Computed values

* amorphous InGaZnO4, O atom (bonded to 1 In, 1 Ga and 1 Zn; to 2 In and 1 Zn without the defect; 1.52 Å from the defect) at interstitial H (charge -1; as a hydroxyl; nearest metals Zn at 2.4 Å, Ga at 2.5 Å, Ga at 2.5 Å, In at 2.7 Å and Zn at 3.2 Å): LAK on r²SCAN geometries (remark: such values missed their lab check; a learned potential made the glass; metals trap two of the electrons, and in HSE06 such forms are almost never as stable as charge +1; includes a lasting rearrangement of the glass) ¹⁷O C_Q 3.67 MHz